CuMnAs(100) (P4/nmm, tetragonal), 7.1 Å thin film
functional: GGA-PBE
remark: not the ground state
work function: 4.30 eV

Zr$_2$Se$_3$Te (Cm, monoclinic), nanosheet, 1-layer-thick film
functional: PBE+D3(BJ)
mean distance to the nearest neighbour: 2.717 Å
height between the outermost atoms: 3.474 Å
lattice constant a: 3.783 Å
lattice constant b: 6.568 Å

CsGaS$_2$-mC16, point defect V$_\text{Cs}$[0], 32-atom host supercell, chemical potentials taken from the elemental phases
functional: GGA-PBEsol
remark: doubtful
formation energy: 3.93 eV

ScBN$_2$ (P3m1, trigonal)
functional: PET-MAD-S 1.6 (machine-learned potential)
volume: 10.3 Å³ per atom